AlWHfC [P$\bar{6}$m2, no. 187] by PET-OMat-S (machine-learned potential) => enthalpy of formation -0.42 eV/atom
SnGeSi$_{14}$ [P$\bar{4}$2m, no. 111] by GFN1-xTB (tight binding) (remark: doubtful: the gap is so narrow that the bands may be crossed or inverted) => theoretical energy gap 0.06 eV
La2NiGaSb4 [P-4m2] by PET-OMat-S (machine-learned potential) => min. optical phonon freq. at Γ (imag. as negative) -36.50 1/cm
GeSn$_2$N$_4$ [I$\bar{4}$2d, no. 122] by PET-OMat-S (machine-learned potential) => min. optical phonon freq. at Γ (imag. as negative) 88.67 1/cm
Y$_2$Ba$_3$S$_6$ [I4/mmm, no. 139] by DFT (PBEsol) => CBM effective mass 0.98 m₀
Ga$_4$PAs$_3$ [R3m, no. 160] by DFT (PBE) => enthalpy of formation -0.36 eV/atom
WTiS3Te [P3m1] by r²SCAN+D3(BJ) => enthalpy of formation -0.88 eV/atom
WSeTe [P6$_3$mc, no. 186], biaxially strained by -1.5% in the (0001) plane by DFT-LDA => theoretical energy gap 0.71 eV
PbBiCa$_6$N$_2$ [Fm$\bar{3}$m, no. 225] by PET-OMat-S (machine-learned potential) => enthalpy of formation -0.91 eV/atom
CuLiI$_2$ [P4/mmm, no. 123] by PBEsol+U => theoretical E$_g$ (direct) 1.907 eV
NiLiO$_2$ [C2/m, no. 12] by SCAN => net spin moment 0.25 μB per atom
antifluorite Li$_2$Se by DFT (PBEsol) => static dielectric constant ε$_0$ 7.8